DFT results

alpha-cristobalite SiO2 (101) surface carrying 4.9 × 10¹⁴ single silanols/cm², band of the bend of OH bonded to Si (the 3rd highest in wavenumber of 3 such; one mode per cell) at the reacting site before the step Ge-O-H* + Hf(NMe2)4 → Ge-O-Hf(NMe2)3* + HNMe2 (earlier: GeCl4 binds at O-H and loses Cl as HCl, then H2O replaces the grafted group's Cl with OH, releasing HCl (three times)), supercell cross-section 1.6 nm²; PBEsol (remark: such values missed their lab check in r2SCAN+rVV10); harm. freq.: 941 cm^-1
AlN, Hf–H defect pair (Hf_Al–H_i), charge -1, C1 symmetry, local vibrational mode: the 3rd highest of 3; r2SCAN; harm. freq.: 1284 cm^-1; harmonic frequency with the defect's H replaced by D: 945 cm^-1
hydroxyl-terminated α-Al2O3(0001) (15.3 μ-OH/nm²), band of the symmetric Mo-Cl stretch of Cl bonded to Mo (mixed with the motion of the slab's own bonds; one mode per cell) at the reacting site before the step O-MoCl4* + H2O → O-MoCl3(OH)* + HCl (earlier: MoCl5 binds at O-H and loses Cl as HCl), supercell cross-section 1.4 nm²; PBEsol (remark: such values missed their lab check in r2SCAN+rVV10; less sure, as it couples to atoms that were held); harm. freq.: 357 cm^-1
ordered Hf0.5Zr0.5O2 (Pc), C–La defect pair (C_O–La_Zr), polar orthorhombic phase, Hf and Zr in alternate (001) planes, charge -1, at a 4-fold site of O, C1 symmetry, local vibrational mode: the only one, an asymmetric Hf-C-Zr stretch; RPBE at r2SCAN's lattice (remark: its lab check passed, but had no case like this); harm. freq.: 853 cm^-1
amorphous HfO2 with 6.7 OH/nm², band of the O-H stretch of hydrogen-bonded OH bonded to two Hf (the higher in wavenumber of 2 such; one mode per cell) at the reacting site after the step O-H* + MoO2Cl2 → O-MoO2Cl* + HCl, supercell cross-section 1.2 nm²; r2SCAN+rVV10 (remark: such values missed their lab check in r2SCAN+rVV10; one small patch, and a learned potential made the glass; the product may have lower forms); harm. freq.: 3661 cm^-1; harmonic vibrational frequency upon H-to-D isotopic substitution: 2664 cm^-1
hexagonal La2O3, Hf–N defect pair (Hf_La–N_O), charge 0, at a 4-fold site of O, C3v symmetry, local vibrational mode: the 3rd highest of 3, mostly of atoms other than the defect's N, 2-fold degenerate; HSE06 at r2SCAN's lattice (remark: its lab check passed, but had no case like this; may lie within the host's longitudinal optical band); harm. freq.: 573 cm^-1
bare Ru(0001), band of the bend of CH bonded to two C and Ru (mixed with the C-C stretch of CH bonded to two C and Ru; the 2nd highest in wavenumber of 7 such; 2 modes per cell) at the reacting site after the step C5H5* → C5H4* + H* (earlier: Cp is adsorbed alone), 1.0 nm² cell; r2SCAN+rVV10 (remark: such values missed their lab check in r2SCAN+rVV10; the product may have lower forms); harmonic band position averaged over modes with intensities as weights: 1241 cm^-1
β-Si3N4(0001) covered with NH2 (6.0 nm⁻²) and NH (6.0 nm⁻²), gain peak (mostly the bend of NH bonded to two Si; the lower in wavenumber of 2 such) in the infrared difference spectrum (after less before, reacting groups only, field normal to the surface, 20 cm-1 line width) of the step N-H* + SiHCl3 → N-SiHCl2* + HCl, supercell cross-section 1.5 nm²; r2SCAN+rVV10 (remark: such values missed their lab check in r2SCAN+rVV10; the product may have lower forms); harm. freq.: 1205 cm^-1
amorphous InGaZnO4 with 6.9 OH/nm², band of the bend of OH bonded to Al and In (the lower in wavenumber of 2 such; 2 modes per cell) at the reacting site after the step O-H* + AlMe3 → O-AlMe2* + CH4, supercell cross-section 1.2 nm²; r2SCAN+rVV10 (remark: such values missed their lab check in r2SCAN+rVV10; one small patch, and a learned potential made the glass; the product may have lower forms; less sure, as it couples to atoms that were held); harmonic band position averaged over modes with intensities as weights: 400 cm^-1; harmonic vibrational frequency upon H-to-D isotopic substitution: 359 cm^-1
adsorbate-free Al(111), band of the antisymmetric Ru-C stretch of CH bonded to two C and Ru (mixed with the skeletal bend at CH bonded to two C and Ru; 2 modes per cell) at the reacting site after the step RuCp2 → Ru(C5H5)* + C5H5*, supercell cross-section 1.1 nm²; r2SCAN+rVV10 (remark: such values missed their lab check in r2SCAN+rVV10; the product may have lower forms); harmonic band position averaged over modes with intensities as weights: 334 cm^-1; harmonic vibrational frequency upon H-to-D isotopic substitution: 314 cm^-1
c-In2O3, W–O defect pair (W_In–O_i), charge +1, C1 symmetry, local vibrational mode: the 2nd highest of 5; PBEsol at r2SCAN's lattice (remark: its lab check passed, but had no case like this); harm. freq.: 715 cm^-1
bare Si(100), with buckled dimers (p(2×2)), band of the symmetric C-H stretch of CH3 bonded to N (5 modes per cell) at the reacting site after the step HfCp(NMe2)3 → Hf(C5H5)(NMe2)2* + NMe2*, 1.2 nm² cell; PBEsol (remark: the product may have lower forms); harmonic band position averaged over modes with intensities as weights: 2869 cm^-1
Ge, C–vacancy defect pair (C_Ge–V_Ge), at the measured lattice, charge -2, C3v symmetry, local vibrational mode: the only one, 2-fold degenerate; PBEsol; ω_harm (64-site cell, 1 k-point): 612 cm^-1
adsorbate-free Ir(111), band of the bend of CH bonded to two C and Co (mixed with the C-C stretch of CH bonded to two C and Co; the highest in wavenumber of 6 such; 2 modes per cell) at the reacting site after the step CoCp(CO)2 → Co(C5H5)(CO)* + CO*, supercell cross-section 1.0 nm²; rev-vdW-DF2 (remark: such values missed their lab check in r2SCAN+rVV10; the product may have lower forms); harmonic band position averaged over modes with intensities as weights: 1402 cm^-1
adsorbate-free Ag(111), band of the antisymmetric C-H stretch of CH3 bonded to Si (6 modes per cell) at the reacting site after the step SiMe3(NMe2) → SiMe3* + NMe2*, supercell cross-section 1.2 nm²; PBEsol (remark: such values missed their lab check in r2SCAN+rVV10; the product may have lower forms); harmonic band position averaged over modes with intensities as weights: 3006 cm^-1
bare Mo(110), gain peak (mostly the antisymmetric deformation of CH3 bonded to three Mo) in the infrared difference spectrum (after less before, reacting groups only, field normal to the surface, 20 cm-1 line width) of the step AlMe3 → AlMe2* + Me*, 1.1 nm² cell; r2SCAN+rVV10 (remark: such values missed their lab check in r2SCAN+rVV10; the product may have lower forms); harm. freq.: 1307 cm^-1